Task: estimate the r²SCAN result for TiNbN2 (Fd-3m).
Answer: DOS within ~0.4 eV of EF 0.429 states/eV per atom

Task: estimate the RPBE+D3 result for ordered CeTe0.5S0.5 (P4/mmm).
Answer: average Fermi velocity 0.992 10⁵ m/s and max. atomic spin moment ms 0.748 Bohr magnetons

Q: What does PET-OMat-S (machine-learned potential) give for zirconium tungsten carbide (ZrWC2) (P-6m2)?
A: The isotropic shear modulus μ (Hill approximation) is 125.3 GPa, the Young's modulus E in the Hill approximation is 324.0 GPa, the elastic stiffness coefficient c11 is 456.3 GPa, the elastic stiffness coefficient c12 is 146.0 GPa, the elastic stiffness coefficient c13 is 129.7 GPa and the elastic stiffness coefficient c33 is 652.9 GPa.

Task: estimate the WC result for a sheet of WTe2 (+3% biaxial strain in its plane).
Answer: theoretical band gap Eg 0.87 eV

Q: What does GGA-PBEsol give for zirconium germanate (I-4m2)?
A: The static relative permittivity is 13.2.

Task: estimate the GFN1-xTB (tight binding) result for W2Mo2Se7Te (P3m1).
Answer: elastic stiffness coefficient c13 14.74 GPa, elastic stiffness coefficient c33 88.90 GPa, elastic stiffness coefficient c44 16.01 GPa and Poisson's ratio (Hill) 0.222

Q: What does RPBE give for LaAgZn (P-6m2) (+2% uniaxial strain along [11-20])?
A: The theoretical band gap Eg is 0.00 eV.

Q: What does PW91 give for magnesium tin nitride (P3m1)?
A: The elastic stiffness coefficient c44 is 49.12 GPa.

Q: What does r²SCAN give for Hf5P5O2 (C2/m) (remark: doubtful: it includes the strain energy of another functional's geometry)?
A: The heat of formation is -1.69 eV atom⁻¹.

Task: estimate the GGA-PBE result for germanium telluride (P63/mmc).
Answer: K0 47 GPa
Experimentally, GeTe (R3m) has a bulk modulus of 49.9 GPa.

Task: estimate the r2SCAN+SOC result for Ta2Mo2SeTe7 (Pm).
Answer: DOS within ~0.4 eV of EF 0.419 states/eV per atom

Q: What does PET-OMAD-S (machine-learned potential) give for BaCaZr2O6 (Cmmm)?
A: The volume is 13.9 A^3/atom.

Q: What does RPBE+D3(BJ) give for vacancy-ordered double perovskite cesium tellurium chloride (-2.4% uniaxial strain along [110])?
A: The theoretical direct gap Eg,dir is 2.863 eV.

Task: estimate the MACE-MPA-0 (machine-learned potential) result for the Ru-Ir compound Ru5Ir (R32).
Answer: volume 14.0 A^3/atom

Task: estimate the GGA-PBEsol result for the Ti-Nb-Co compound TiNbCo6 (P4/mmm) (+1% uniaxial strain along [001]).
Answer: DOS within ~0.2 eV of EF 1.113 states/eV per atom, total energy per atom referenced to zero strain 0.699 meV atom⁻¹ and σ (uniaxial, tension positive) 2.215 GPa

Task: estimate the SevenNet-l3i5 (machine-learned potential) result for ZrSe2 (P42/nmc).
Answer: volume 24.4 A^3/atom

Q: What does AM05 give for TaAl (Cmmm)?
A: The theoretical band gap Eg is 0.00 eV.
Experiment gives TaAl (phase not stated) a band gap of 0 eV (metallic, no gap).

Task: estimate the SevenNet-0 (machine-learned potential) result for TeMoO6 (P4/mbm) (remark: without LO-TO splitting).
Answer: top zone-centre optical mode 864 cm⁻¹

Task: estimate the GGA-PBEsol result for cesium indium niobium bromide (Cs4InNbBr12) (R-3m) (remark: doubtful).
Answer: electron effective mass m* 2.39 mₑ

Task: estimate the GGA-PBE result for molybdenum gallium arsenide (Mo6GaAs) (Pm-3).
Answer: ρ_calc 9.832 g/cm3, average nearest-neighbor distance 2.550 Å, a-axis length 4.955 Å and mean distance d_avg of the 12 nearest atoms from the As site 2.770 Å

Task: estimate the GGA-PBE result for the Co-Ni-Cu compound CoNi2Cu (P4mm) (-3% biaxial strain in the (001) plane, other dimensions held).
Answer: DOS within ~0.2 eV of EF 1.047 states/eV per atom, average Fermi velocity 2.710 10⁵ m/s, spin polarization near the Fermi level -60.23 %, max. atomic spin moment ms 1.638 Bohr magnetons, total energy per atom referenced to zero strain 27.20 meV atom⁻¹ and half-trace of the in-plane stress tensor (compression negative) -14.17 GPa

Task: estimate the SevenNet-0 (machine-learned potential) result for indium aluminum tin arsenide (InAlSn4As2) (P-6m2) (remark: without LO-TO splitting).
Answer: top zone-centre optical mode 172 cm⁻¹

Task: estimate the MACE-MPA-0 (machine-learned potential) result for scandium yttrium nitride (Sc5YN6) (C2/m).
Answer: volume 12.1 A^3/atom

Q: What does GGA-PBEsol give for tungsten molybdenum oxide (W2MoO9) (P4/mmm) (at 4 GPa)?
A: The DOS within ~0.4 eV of EF is 0.214 states/eV per atom.